pristine TiN(100) compared to amorphous Si3N4 bearing NH2 (4.3 nm⁻²) and NH (4.3 nm⁻²), initial uptake of tricarbonyl(trimethylenemethane)ruthenium after the inhibitor ethanol (100 Pa; a full layer wherever it stays), precursor pressure at the surface 10 Pa by transition-state theory on rev-vdW-DF2//r2SCAN+rVV10 (no better than guessing on published processes) (remark: this method missed its lab check on sticking probabilities; first steps on ideal surfaces, not a film's selectivity; one patch of a glass that a learned potential made; the limits are for a further step that takes 1 s or no time; the slab has a lower form; this approach missed its lab check on selectivity; uptake on Si3N4 is rough; uptake on TiN(100) may be too low) → lower bound on log₁₀(r_TiN(100)/r_Si3N4) at 150 °C -22.4, lower bound on log₁₀(r_TiN(100)/r_Si3N4) at 250 °C -19.0, lower bound on log₁₀(r_TiN(100)/r_Si3N4) at 350 °C -18.0, upper limit of log10 of the uptake rate on TiN(100) over that on Si3N4 at 150 °C -17.2, upper limit of log10 of the uptake rate on TiN(100) over that on Si3N4 at 250 °C -13.5, upper limit of log10 of the uptake rate on TiN(100) over that on Si3N4 at 350 °C -11.2
Au_6 supported on CH3-passivated Si(111), every top-layer Si atom capped by a single CH3, best structure from the search, no reaction with the substrate by r2SCAN+rVV10 (remark: this method missed its lab check) → excess energy per atom relative to the bulk metal 1.50 eV, average binding energy per atom of the supported cluster, free-atom reference (positive = bound) 2.32 eV, energy to split into supported clusters of 4 and 2 atoms 2.62 eV, energy to split into supported clusters of 3 and 3 atoms 3.92 eV
[HfCl3(H2O)5]+ (solvent: water), triangular dodecahedron, spin multiplicity 1 by ωB97M-V/SMD//B3LYP-D4 with 12 explicit outer waters → Σq_IAO(outer H2O) 0.60 e
Ru(0001) with no preadsorbed species, band of the antisymmetric deformation of CH3 bonded to Ru and Si (mixed with the antisymmetric deformation of CH3 bonded to Si; the higher in wavenumber of 2 such; 2 modes per cell) at the reacting site before the step Cl* + SiMe3* → SiMe3Cl (earlier: SiMe3Cl dissociates at its bond to Cl), 1.0 nm² surface cell by DFT (PBEsol) (remark: not checked against measurements) → surface-normal component of the infrared intensity per cell 0.6 km/mol
gaseous (CH3)3CNH2 by PBE0-D3(BJ) → magnitude of the electric dipole moment, μ 1.19 D, highest occupied molecular orbital energy -6.87 eV, calculated HOMO-LUMO gap 6.62 eV, zero-point energy 390.1 kJ mol⁻¹, Sm° (T = 298 K) 324 J/(mol K)
S-substitutional Al in freestanding ML 2H-MoS2 by hybrid DFT (HSE06) (remark: a lower bound, as the guest's own compounds aren't counted; not checked against measurements) → formation energy at q = 0 under molybdenum-rich conditions with face-centered cubic aluminum as the Al source 2.10 eV, formation energy at q = 0 under sulfur-rich conditions with face-centered cubic aluminum as the Al source 3.56 eV
the reaction CHCHC* → CCHC* + H* on Rh(111) precovered with 4.0 N per nm², 1.01 nm² cell by r2SCAN+rVV10//rev-vdW-DF2 (remark: the same calculation in rev-vdW-DF2 missed its lab check on clean surfaces' barriers; the layer rearranges into a higher form than its reference, and a lower one may exist; the slab's lower magnetic state isn't used) → energy barrier for the surface reaction from the adsorbed initial state 0.92 eV, reverse activation barrier from the separately adsorbed products 0.40 eV, transition-state destabilisation relative to the clean surface, both energies referenced to the gas (positive = less stable) 0.59 eV
isolated neutral Ru–Ir diatomic system, state: lowest found, energy reference: free atoms by scalar-relativistic r2SCAN (remark: not checked against measurements; lacks spin-orbit coupling, which matters here) → potential energy of interaction with the atoms 1.1 Å apart 143.8 eV, potential energy of interaction with the atoms 1.2 Å apart 85.38 eV, potential energy of interaction with the atoms 1.3 Å apart 49.63 eV, potential energy of interaction with the atoms 1.4 Å apart 27.81 eV, potential energy of interaction with the atoms 1.5 Å apart 14.61 eV, potential energy of interaction with the atoms 1.6 Å apart 6.745 eV
an extra Al atom in amorphous TiSi, relaxed from the largest voids, mean over sites by DFT (r2SCAN) (remark: a learned potential made the glass) → net atomic charge of Al at its resting site from Bader analysis 1.28 e, Bader volume of Al at its equilibrium site 8.9 Å3, local magnetic moment of Al in the relaxed position 0.0 Bohr magnetons, nearest-neighbor distance of Al in the relaxed structure 2.39 Å
amorphous In-Ga-Zn oxide (In:Ga:Zn = 1:3:2), Ga atom (neighbours O at 1.83, 1.84, 1.85 and 1.87 Å; nearest metal Ga at 3.04 Å; 4.5 Å from the defect) at an O vacancy (charge +1; the missing O was bonded to 2 In and 1 Ga; nearest metals In at 1.6 Å, In at 2.3 Å, Ga at 2.8 Å, Zn at 3.3 Å and Ga at 3.4 Å) by LAK on r2SCAN geometries (remark: a learned potential made the glass; this form is never the stable one in HSE06) → s-projected atomic spin population (PAW sphere) 0.003 electrons, α minus β p-electron population in the atom's PAW sphere 0.003 electrons, d component of the site-projected spin magnetisation (PAW sphere) 0.001 electrons
polar orthorhombic (Pca21) Hf0.5Zr0.5O2 with Sm on 6.25% of the cation sites and compensating vacancies on 1.56% of the O sites, zero pressure, one Hf15Zr15Sm2O63 SQS by hybrid DFT (HSE06) (remark: not checked against measurements) → average high-frequency dielectric constant ε∞ 4.50
amorphous In-Ga-Zn oxide (In:Ga:Zn = 5:1:6), O atom (bonded to 1 In and 2 Zn; 3.20 Å from the defect) at interstitial H (charge -1; as a hydroxyl; nearest metals Zn at 2.4 Å, Ga at 2.5 Å, Zn at 2.6 Å, In at 2.8 Å and In at 3.0 Å) by HSE06 on r2SCAN geometries (remark: such values missed their lab check; a learned potential made the glass; it may ionize in a larger cell; metals trap two of the electrons, and in HSE06 such forms are almost never as stable as charge +1) → NQCC C_Q for ¹⁷O 4.50 MHz
orthorhombic antipolar HfO2 (space group No. 61, Pbca) containing cerium on 6.25% of its cation sites, film constrained in plane to the (111) net of the polar phase, biaxially strained by -2%, own lowest-energy orientation, alloy modeled by one Hf30Ce2O64 SQS by HSE06 on r2SCAN+rVV10 geometries (remark: not checked against measurements) → energy referenced to the polar Pca21 film -11.4 meV per formula unit
oxygen interstitial close to the amorphous Al2O3/amorphous InGaZn4O7 interface, 7.0 Å into the amorphous InGaZn4O7 from interface 2, bonded to 1 In + 3 Zn at charge +2, bonded to 1 Ga + 2 In + 1 Zn at charge -2 by DFT (r2SCAN) (remark: one site in one model; the glass itself may hold the carrier; the defect moves or rebonds away from this site; the same calculation in HSE06 missed its lab check) → thermodynamic charge-state transition energy (+1/0) measured from the valence band top of amorphous InGaZn4O7 0.13 eV
one Mn atom on defect-free freestanding single-layer 1H-MoTe2 by HSE06+rVV10 on r2SCAN+rVV10 geometries (remark: the same calculation in r2SCAN+rVV10 missed its lab check) → E_sheet + E_free atom − E_sheet+atom at the most stable site 1.84 eV, energy at the penetration transition state, referenced to the free atom 0.42 eV
amorphous In-Ga-Zn oxide (In:Ga:Zn = 1:3:6), In atom (bonded to 6 O; 3.64 Å from the defect) at an O vacancy (charge +2; the missing O was bonded to 4 Zn; nearest metals Zn at 2.2 Å, Zn at 2.3 Å, Zn at 2.5 Å, Zn at 2.6 Å and Zn at 2.7 Å) by LAK on r2SCAN geometries (remark: such values missed their lab check, which had only other elements; a learned potential made the glass) → ¹¹⁵In quadrupolar coupling constant C_Q -96 MHz
methylated amorphous SiO2 as a model for SiOCH, with 2.8 Si–CH3 nm⁻² and 1.4 OH nm⁻², reaction O-H* + SiH(NMe2)3 → O-Si(NMe2)3* + H2 (SiH(NMe2)3 = tris(dimethylamino)silane), surface cell area 1.45 nm² by optB88-vdW//r2SCAN+rVV10 (remark: not checked against measurements; one patch of a glass that a learned potential made; the slab may have a lower form) → ΔE_rxn (separated reactants → adsorbed products) -2.07 eV, ΔEr for non-interacting reactants going to non-interacting products -1.95 eV, reaction energy for desorption of the gaseous product 0.12 eV
O-deficient site (V_O) with added N close to the a-SiO2/a-InGaZnO4 interface, at a depth of 1.2 Å in amorphous InGaZnO4 from interface 2 by HISS (remark: one site in one model; includes a wider rearrangement of the stack; the same calculation in HSE06 missed its lab check) → thermodynamic charge-state transition energy (+2/0) measured from the valence band top of amorphous InGaZnO4 1.81 eV
SiH4 adsorbed on the clean p(2×2) Si0.5Ge0.5(100) surface with buckled dimers, intact molecule, surface coverage 0.82 nm^-2 by r2SCAN+rVV10 (remark: one random arrangement of the alloy) → sum of the net atomic Bader charges over the adsorbate -0.02 e, adsorbate-induced shift of the vacuum level -0.36 eV
Mo (Im-3m), Ti-C pair (Ti on Mo's site and interstitial C), 108-site supercell, 3.52 Å apart, sharing 2 host neighbours, C beside 6 Mo by DFT (r2SCAN) (remark: not checked against measurements; the interaction reaches far, so further shells and periodic images may matter) → pair binding energy (positive when binding is favorable) 0.083 eV
gas-phase reaction Ni(acac)2 + H2 → NiH(acac) + Hacac, acac: acetylacetonato by ωB97M-V//PBE0-D3(BJ) (remark: not checked against measurements; the saddle lies below the separated products; spin-contaminated; a ground state's spin is unsure; the products need a change of spin; oxidative addition wasn't searched) → enthalpy of activation, ΔH‡, at T = 298 K for a single step, with separated reactants as the zero of enthalpy 131.1 kJ mol⁻¹, ΔG^‡ at 298 K, 1 bar for one step, referenced to isolated reactants 160 kJ mol⁻¹, ΔG^‡ at 500 K, 1 bar for one step, referenced to isolated reactants 181 kJ mol⁻¹, ΔG^‡ at 700 K, 1 bar for one step, referenced to isolated reactants 203 kJ mol⁻¹
interstitial N at the Σ3 (111)[1-10] symmetric tilt grain boundary in CsCl-type RuAl, one solute atom per 0.62 nm² by DFT (r2SCAN) (remark: not checked against measurements; the fracture surfaces are metastable) → Rice-Wang embrittlement energy per solute atom, signed negative for embrittlers and positive for cohesion enhancers, solute at its lowest-energy site on either fracture surface -1.51 eV, ΔW_sep per unit area with the solute on its preferred fracture surface, at the most stable site -0.39 J m⁻², FS segregation energy of the solute from an interstitial site in bulk RuAl, minimum-energy site on either fracture surface (negative = bound) -1.27 eV
amorphous InGaZnO4, O atom (bonded to 2 Ga and 2 Zn; 3.41 Å from the defect) at an O vacancy (charge 0; the missing O was bonded to 2 Ga and 1 Zn; nearest metals Ga at 1.3 Å, Zn at 1.9 Å, Ga at 2.5 Å, Ga at 3.1 Å and Zn at 3.4 Å) by LAK on r2SCAN geometries (remark: such values missed their lab check; a learned potential made the glass) → NQCC C_Q for ¹⁷O 3.14 MHz
gas-phase dissociative electron attachment e⁻ + nBuOH → CH3CH2CH2CH2O⁻ + H, parent molecule: 1-butanol by ωB97M-V//ωB97X-D3(BJ) (remark: not checked against measurements) → minimum energy thermochemically required for the reaction at 0 K 2.68 eV